First-principles data

Compound; Symmetry; Functional; Alloy formation enthalpy from the C2/m parent compounds Ta2ZnBr6 and Ta2ZnCl6 [meV/atom]
Ta2ZnBr2Cl4; C2/m, No. 12; rev-vdW-DF2; 14.40